First-principles data

Within LAK on r²SCAN geometries, an In atom (bonded to 5 O; 3.23 Å from the defect) at an O vacancy holding one H (charge -1; as H on metal; the missing O was bonded to 1 In and 2 Ga; nearest metals In at 1.5 Å, Ga at 2.1 Å, Ga at 2.1 Å, In at 3.2 Å and Ga at 3.4 Å) in amorphous In-Ga oxide (In:Ga = 2:1) (remark: such values missed their lab check, which had only other elements; a learned potential made the glass; the structure isn't a minimum in HSE06; it may ionize in a larger cell; metals trap two of the electrons, and in HSE06 such forms are almost never as stable as charge +1) is found to have a quadrupole coupling constant C_Q of ¹¹⁵In of -184 MHz.
Within LAK on r²SCAN geometries, an In atom (bonded to 6 O; 3.11 Å from the defect) at interstitial H (charge -1; as H on metal; nearest metals In at 1.7 Å, In at 2.5 Å, In at 3.1 Å, In at 3.3 Å and In at 3.4 Å) in amorphous In-Zn oxide (In:Zn = 5:1) (remark: such values missed their lab check, which had only other elements; a learned potential made the glass; usually not the lowest form at this charge; includes a lasting rearrangement of the glass) is found to have a quadrupole coupling constant C_Q of ¹¹⁵In of -333 MHz.
An In atom (bonded to 5 O; 2.81 Å from the defect) at interstitial H (charge -1; as H on metal; nearest metals Zn at 1.6 Å, Zn at 2.2 Å, Zn at 2.7 Å, In at 2.8 Å and Zn at 3.0 Å) in amorphous In-Zn-O with In:Zn = 2:1 was studied in HSE06 on r²SCAN geometries (remark: such values missed their lab check, which had only other elements; a learned potential made the glass; usually not the lowest form at this charge; includes a lasting rearrangement of the glass), where its quadrupole coupling constant C_Q of ¹¹⁵In equals 366 MHz.
Within LAK on r²SCAN geometries, an In atom (bonded to 5 O; 3.52 Å from the defect) at interstitial H (charge +1; as a hydroxyl; nearest metals In at 2.5 Å, In at 2.5 Å, In at 2.6 Å, In at 3.1 Å and Ga at 3.3 Å) in amorphous In-Ga-Zn oxide (In:Ga:Zn = 3:2:1) (remark: such values missed their lab check, which had only other elements; a learned potential made the glass) is found to have a quadrupole coupling constant C_Q of ¹¹⁵In of -285 MHz.
An In atom (bonded to 5 O; 3.99 Å from the defect) at an O vacancy holding one H (charge -1; as H on metal; the missing O was bonded to 4 In; nearest metals In at 2.2 Å, In at 2.3 Å, In at 2.5 Å, In at 2.6 Å and Ga at 3.5 Å) in amorphous In-Ga-Zn oxide (In:Ga:Zn = 3:1:1) was studied in HSE06 on r²SCAN geometries (remark: such values missed their lab check, which had only other elements; a learned potential made the glass; it may ionize in a larger cell; metals trap two of the electrons, and in HSE06 such forms are almost never as stable as charge +1), where its quadrupole coupling constant C_Q of ¹¹⁵In equals 178 MHz.
An In atom (bonded to 6 O; 3.94 Å from the defect) at interstitial H (charge +1; as a hydroxyl; nearest metals Zn at 2.3 Å, Ga at 2.5 Å, In at 2.6 Å, In at 3.4 Å and In at 3.4 Å) in amorphous In-Ga-Zn-O (In:Ga:Zn = 4:1:1) was studied in DFT (r2SCAN) (remark: such values missed their lab check, which had only other elements; a learned potential made the glass; includes a lasting rearrangement of the glass), where its quadrupole coupling constant C_Q of ¹¹⁵In equals -231 MHz and its electric-field-gradient (EFG) asymmetry η equals 0.66.
An In atom (bonded to 5 O; 3.22 Å from the defect) at an O vacancy with two H 4.1 and 4.2 Å away (charge 0; as two H on metals; the missing O was bonded to 4 In; the metals nearest to the vacant site are In at 2.3 Å, In at 2.6 Å, In at 2.6 Å, In at 2.8 Å and Zn at 3.0 Å) in amorphous In-Zn-O with In:Zn = 1:2 was studied in DFT (r2SCAN) (remark: such values missed their lab check, which had only other elements; a learned potential made the glass), where its quadrupole coupling constant C_Q of ¹¹⁵In equals -284 MHz and its electric-field-gradient (EFG) asymmetry η equals 0.69.
An In atom (neighbours O at 2.11, 2.11, 2.12, 2.18 and 2.19 Å; nearest metal In at 3.24 Å; 2.35 Å from the defect) at an O vacancy (charge +2; the missing O was bonded to 3 In; nearest metals In at 2.2 Å, In at 2.3 Å, In at 2.4 Å, In at 3.1 Å and In at 3.2 Å) in amorphous form of In₂O₃ was studied in HSE06 on r²SCAN geometries (remark: such values missed their lab check, which had only other elements; a learned potential made the glass), where its quadrupole coupling constant C_Q of ¹¹⁵In equals 223 MHz and its electric-field-gradient (EFG) asymmetry η equals 0.60.
Within HSE06 on r²SCAN geometries, an In atom (bonded to 5 O at 2.08 to 2.34 Å) in amorphous In-Ga-Zn-O (In:Ga:Zn = 5:1:6) (melt-quench model no. 7, without defects) (remark: such values missed their lab check, which had only other elements; a learned potential made the glass) is found to have a quadrupole coupling constant C_Q of ¹¹⁵In of 258 MHz.
Within LAK on r²SCAN geometries, an In atom (bonded to 5 O; 3.96 Å from the defect) at an O vacancy (charge +2; the missing O was bonded to 3 Ga; nearest metals Ga at 1.7 Å, Ga at 2.3 Å, Ga at 2.3 Å, Ga at 3.4 Å and Ga at 3.6 Å) in amorphous In-Ga-Zn-O (In:Ga:Zn = 1:4:1) (remark: such values missed their lab check, which had only other elements; a learned potential made the glass) is found to have a quadrupole coupling constant C_Q of ¹¹⁵In of 203 MHz.
An In atom (bonded to 5 O; 3.75 Å from the defect) at interstitial H (charge +1; as a hydroxyl; nearest metals In at 2.6 Å, In at 2.6 Å, Zn at 2.7 Å, In at 2.8 Å and In at 3.3 Å) in amorphous In-Ga-Zn-O (In:Ga:Zn = 10:1:1) was studied in DFT (r2SCAN) (remark: such values missed their lab check, which had only other elements; a learned potential made the glass), where its quadrupole coupling constant C_Q of ¹¹⁵In equals 112 MHz and its electric-field-gradient (EFG) asymmetry η equals 0.36.
An In atom (bonded to 4 O; to 5 O without the defect; 3.82 Å from the defect) at an O vacancy with one H 2.9 Å away (charge -1; as H on metal; the missing O was bonded to 1 Ga and 2 Zn; the metals nearest to the vacant site are Ga at 1.5 Å, Zn at 1.7 Å, Zn at 1.8 Å, Zn at 2.7 Å and Ga at 3.3 Å) in amorphous In-Ga-Zn-O (In:Ga:Zn = 1:3:6) was studied in HSE06 on r²SCAN geometries (remark: such values missed their lab check, which had only other elements; a learned potential made the glass; metals trap two of the electrons, and in HSE06 such forms are almost never as stable as charge +1), where its quadrupole coupling constant C_Q of ¹¹⁵In equals -299 MHz.